Computed values

We ran LDA on the (1 1 1) surface plane of titanium indium oxide (Ti6In2O) (#225) (19.1 Å film) (remark: doubtful: it includes the strain energy of another functional's geometry) and found that its γ_surf is 2.24 J m⁻².
When the (0 1 0) surface plane of La5Ga2 intermetallic (#72) (15.0 Å film) is calculated with HSE06 (remark: doubtful: it includes the strain energy of another functional's geometry), the γ_surf is 0.86 J m⁻².
We ran GGA-PBEsol on the (11-20) surface plane of MnNi3Ga2 intermetallic (#164) (8.1 Å film) and found that its γ_surf is 1.69 J m⁻².
When the (11-20) surface plane of Sc4PtNi3 intermetallic (#166) (8.9 Å film) is calculated with HSE06 (remark: doubtful: it includes the strain energy of another functional's geometry), the γ_surf is 1.31 J m⁻².
When the (1 0 0) surface plane of RhCu5 intermetallic (#65) (5.5 Å film) is calculated with PET-MAD-S 1.6 (machine-learned potential), the γ_surf is 1.91 J m⁻².
When the (1 1 0) surface plane of TiPdCuIn intermetallic (#216) (6.7 Å film) is calculated with LDA (remark: doubtful: it includes the strain energy of another functional's geometry), the γ_surf is 1.91 J m⁻².
We ran LDA on the (1 1 0) surface plane of ScZrRuIn intermetallic (#99) (9.1 Å film) (remark: doubtful: it includes the strain energy of another functional's geometry) and found that its γ_surf is 1.75 J m⁻².
We ran rev-vdW-DF2 on the (100) surface of SrMgAu5 (I-4m2) (14.3 Å film) (remark: doubtful: it includes the strain energy of another functional's geometry) and found that its γ_surf is 1.09 J m⁻².
We ran LDA on the (100) surface of Ta2NbGe2 (P4/mbm) (3.4 Å film) (remark: doubtful: it includes the strain energy of another functional's geometry) and found that its γ_surf is 2.63 J m⁻².
When the (11-20) surface plane of platinum zinc aluminum silicide (Pt2Zn4AlSi) (#187) (6.3 Å film) is calculated with r²SCAN, the γ_surf is 1.32 J m⁻².
We ran EAM (force field) on a (0 0 1)-oriented cobalt aluminide surface (#198) (4.5 Å film) (remark: doubtful) and found that its γ_surf is 2.08 J m⁻².
We ran r²SCAN on a (11-20)-oriented In5NP4 surface (#160) (8.1 Å film) and found that its γ_surf is 0.59 J m⁻².
When the (10-11) surface plane of Ag4Cu intermetallic (#166) (9.8 Å film) is calculated with HSE12s (remark: doubtful: it includes the strain energy of another functional's geometry), the γ_surf is 0.90 J m⁻².
When the (1 1 0) surface plane of zirconium titanium chromium nitride (Zr2Ti2CrN5) (#107) (8.7 Å film) is calculated with MS-B86bl (remark: not the ground state; doubtful: it includes the strain energy of another functional's geometry), the γ_surf is 1.04 J m⁻².
When the (10-10) surface plane of MgPd3Cu2 intermetallic (#164) (3.7 Å film) is calculated with LDA (remark: doubtful: it includes the strain energy of another functional's geometry), the γ_surf is 2.25 J m⁻².
Measurements on ZrO2 (monoclinic, P21/c) find a mean surface energy of 3.4 J/m² (surface enthalpy, anhydrous surface, averaged over facets, calorimetry on nanoparticles). When the (1 1 0) surface plane of baddeleyite (zirconium oxide) (7.3 Å film) is calculated with MACE-MPA-0 (machine-learned potential), the γ_surf is 1.04 J m⁻².
We ran MACE-MPA-0 (machine-learned potential) on the (1 0 0) surface plane of strontium lead germanide (Sr2PbGe2) (#65) (8.1 Å film) and found that its γ_surf is 0.59 J m⁻².
When the (1 0 0) surface plane of MgPdGa intermetallic (#62) (5.8 Å film) is calculated with HSEsol (remark: doubtful: it includes the strain energy of another functional's geometry), the γ_surf is 1.21 J m⁻².
We ran HSE12s on the (101) surface of V5Cr4Zn (P4/mmm) (8.6 Å film) (remark: doubtful: it includes the strain energy of another functional's geometry) and found that its γ_surf is 2.98 J m⁻².
We ran r²SCAN on the (1 1 0) surface plane of Ba3MgAg2 intermetallic (#123) (5.7 Å film) and found that its γ_surf is 0.39 J m⁻².
When a (10-10)-oriented Al3PAs2 surface (#186) (6.9 Å film) is calculated with vdW-DF-cx (remark: doubtful: it includes the strain energy of another functional's geometry), the γ_surf is 0.86 J m⁻².
When the (100) surface of K2CdCl4 (C2/m) (11.5 Å film) is calculated with optB88-vdW (remark: doubtful: it includes the strain energy of another functional's geometry), the γ_surf is 0.30 J m⁻².
When a (1 0 0)-oriented CuGe2As3 surface (#44) (4.0 Å film) is calculated with HSE06 (remark: doubtful: it includes the strain energy of another functional's geometry), the γ_surf is 0.52 J m⁻².
When the (1 1 0) surface plane of hafnium molybdenum nitride (HfMoN) (#129) (9.0 Å film) is calculated with MS-B86bl (remark: doubtful: it includes the strain energy of another functional's geometry), the γ_surf is 2.04 J m⁻².